Simulation summary

PBEsol run on AuCu2 in P63/mmc, neutral C interstitial, 36-atom cell finished: density of electronic states g(E) within roughly 0.4 eV on either side of the Fermi level = 0.325 states/eV per atom
r2SCAN run on ruthenium platinum nickel germanide Ru₃PtNi₃Ge₄ in P3m1, No. 156 finished: density of electronic states g(E) within roughly 0.4 eV on either side of the Fermi level = 0.690 states/eV per atom
PBEsol run on gadolinium carbide Gd₂C₃ in I4̄3d, No. 220, barium on the gadolinium site (BaGd), doped with 6.25% barium finished: density of electronic states g(E) within roughly 0.4 eV on either side of the Fermi level = 0.492 states/eV per atom, spin polarization near EF = -39.44 %, net μ_spin per cell = 104.5 Bohr magnetons, largest local magnetic moment (spin contribution) = 6.894 Bohr magnetons
rev-vdW-DF2 run on TiTaNi2Si2 in Amm2, neutral Si vacancy (14-fold site), 24-atom cell finished: density of electronic states g(E) within roughly 0.4 eV on either side of the Fermi level = 0.676 states/eV per atom
v2-sregTM run on Pt-Au compound PtAu₃ in Pmmm, No. 47 finished: density of electronic states g(E) within roughly 0.4 eV on either side of the Fermi level = 0.409 states/eV per atom
PBEsol run on tantalum niobium vanadium nitride TaNbV₂N₄ in P6̄m2, No. 187, oxygen on the nitrogen site (O_N) (next to 3 Ta and 3 V), 1 out of 16 finished: density of electronic states g(E) within roughly 0.4 eV on either side of the Fermi level = 0.331 states/eV per atom
HSE06 run on TaTiCo5Ru in Pmm2 finished: density of electronic states g(E) within roughly 0.4 eV on either side of the Fermi level = 0.596 states/eV per atom
r²SCAN+SOC run on LaCuO3 in R-3c, Na substituting for La, 1 in 8 finished: density of electronic states g(E) within roughly 0.4 eV on either side of the Fermi level = 0.246 states/eV per atom
HSE06 run on Mn2AlSi in P4/mmm, As substituting for Si, 1 in 8 finished: density of electronic states g(E) within roughly 0.4 eV on either side of the Fermi level = 0.407 states/eV per atom, spin polarization near EF = -43.48 %, net μ_spin per cell = 45.03 Bohr magnetons, largest local magnetic moment (spin contribution) = 3.035 Bohr magnetons
HSE06+D3(BJ) run on HfZrS₃Te in P3̄m1, No. 164, bromine on the sulfur site (BrS) (site 3 of 3), 1 out of 18 finished: density of electronic states g(E) within roughly 0.4 eV on either side of the Fermi level = 0.226 states/eV per atom
HSE06 run on Si₃GeSn₂ in P3m1, No. 156 finished: density of electronic states g(E) within roughly 0.4 eV on either side of the Fermi level = 0.131 states/eV per atom
r2SCAN run on SrAuAg in Pnma, La substituting for Sr, 1 in 8 finished: density of electronic states g(E) within roughly 0.4 eV on either side of the Fermi level = 0.392 states/eV per atom
HISS run on Mg-Ti-Sn compound MgTi₂Sn in P4/mmm, No. 123 finished: density of electronic states g(E) within roughly 0.4 eV on either side of the Fermi level = 0.551 states/eV per atom, isotropic shear modulus μ (Hill approximation) = 69.03 GPa, Young's modulus E in the Hill approximation = 168.4 GPa, C11 = 166.3 GPa, C12 = 71.09 GPa, C13 = 68.31 GPa
LAK run on W-Mo compound W₇Mo in R3̄m, No. 166, niobium on the molybdenum site (NbMo), 1 out of 4 finished: density of electronic states g(E) within roughly 0.4 eV on either side of the Fermi level = 0.396 states/eV per atom
vdW-DF-cx run on Ba3FeSn2O9 in P-3m1 finished: density of electronic states g(E) within roughly 0.4 eV on either side of the Fermi level = 0.145 states/eV per atom, spin polarization near EF = 32.08 %, largest local magnetic moment (spin contribution) = 3.216 Bohr magnetons
r²SCAN+D3(BJ)-ATM run on La2Rh4Ga3Al in C222, Li substituting for Ga (5-fold site), 1 in 9 finished: density of electronic states g(E) within roughly 0.4 eV on either side of the Fermi level = 0.505 states/eV per atom
r2SCAN run on Pd-Au compound PdAu in R3̄m, No. 166 finished: density of electronic states g(E) within roughly 0.4 eV on either side of the Fermi level = 0.704 states/eV per atom
r²SCAN+rVV10 run on Y6FeTe2 in P-62m, Cl substituting for Te, 1 in 6 finished: density of electronic states g(E) within roughly 0.4 eV on either side of the Fermi level = 0.852 states/eV per atom, spin polarization near EF = 3.16 %, net μ_spin per cell = 3.875 Bohr magnetons, largest local magnetic moment (spin contribution) = 2.608 Bohr magnetons
r2SCAN run on zirconium niobium molybdenum nitride Zr₃Nb₂MoN₆ in P3m1, No. 156, tantalum on the niobium site (TaNb) (site 2 of 2), 1 out of 8 finished: density of electronic states g(E) within roughly 0.4 eV on either side of the Fermi level = 0.385 states/eV per atom
PBEsol run on zirconium molybdenum oxide Zr₉Mo₄O₃ in P6₃/mmc, No. 194, nitrogen on the oxygen site (NO), 1 out of 6 finished: density of electronic states g(E) within roughly 0.4 eV on either side of the Fermi level = 0.703 states/eV per atom
HSE06 run on zeta′-Au₅Sn, molybdenum on the tin site (MoSn), 1 out of 4 (remark: doubtful: a missing or small moment may come from starting with too little spin, or none) finished: density of electronic states g(E) within roughly 0.4 eV on either side of the Fermi level = 0.329 states/eV per atom
r2SCAN run on HfTi₃Ge₂Si₆ in C2, No. 5, arsenic on the germanium site (AsGe) (10-fold site), 1 out of 6 finished: density of electronic states g(E) within roughly 0.4 eV on either side of the Fermi level = 0.314 states/eV per atom
PBEsol run on CrNiRh2 in P4/mmm finished: density of electronic states g(E) within roughly 0.4 eV on either side of the Fermi level = 1.219 states/eV per atom, spin polarization near EF = 42.57 %, largest local magnetic moment (spin contribution) = 1.768 Bohr magnetons
HSEsol run on TaW₃S₄Se₄ in Pm, No. 6, antimony on the tungsten site (SbW) (site 3 of 3), 1 out of 6 finished: density of electronic states g(E) within roughly 0.4 eV on either side of the Fermi level = 0.277 states/eV per atom
GFN1-xTB (tight binding) run on AgCu₂I₂Br₂ in Cmm2, No. 35 finished: density of electronic states g(E) within roughly 0.4 eV on either side of the Fermi level = 1.925 states/eV per atom
r²SCAN+rVV10 run on Ti3Cr3CN5 in P3m1, neutral Cr vacancy (site 3 of 3), 48-atom cell (remark: not the ground state) finished: density of electronic states g(E) within roughly 0.4 eV on either side of the Fermi level = 0.419 states/eV per atom, spin polarization near EF = 44.76 %, net μ_spin per cell = 28.28 Bohr magnetons, largest local magnetic moment (spin contribution) = 2.542 Bohr magnetons
r2SCAN run on Bi2O2Te in I4/mmm finished: density of electronic states g(E) within roughly 0.4 eV on either side of the Fermi level = 0.040 states/eV per atom
r²SCAN+D3(BJ)-ATM+SOC run on TaNb₆C₂N₅ in P6̄m2, No. 187 finished: density of electronic states g(E) within roughly 0.4 eV on either side of the Fermi level = 0.363 states/eV per atom
OFR2 run on hafnium zirconium carbide Hf₃ZrC₄ in P4/mmm, No. 123, niobium on the hafnium site (NbHf) (site 1 of 2), 1 out of 12 finished: density of electronic states g(E) within roughly 0.4 eV on either side of the Fermi level = 0.152 states/eV per atom
PBEsol run on PtSbSe in P3m1, No. 156 finished: density of electronic states g(E) within roughly 0.4 eV on either side of the Fermi level = 0.442 states/eV per atom
PBEsol run on iridium germanide Ir₅Ge₇ in I4mm, No. 107, neutral iridium-on-germanium antisite (IrGe) (5-fold site), cell size N_atoms = 36 finished: density of electronic states g(E) within roughly 0.4 eV on either side of the Fermi level = 0.454 states/eV per atom
LAK run on BaPbTaNbO₆ in I4/mmm, No. 139 finished: density of electronic states g(E) within roughly 0.4 eV on either side of the Fermi level = 0.323 states/eV per atom